First-principles data

HISS gives intermetallic TiCu2Pd [P4/mmm] (remark: doubtful: the cell and its end members may not have kept one structure) an energy of mixing ΔE_mix (reference states: TiPd3 and TiCu3, both in space group Pm-3m) of -113.1 meV atom⁻¹.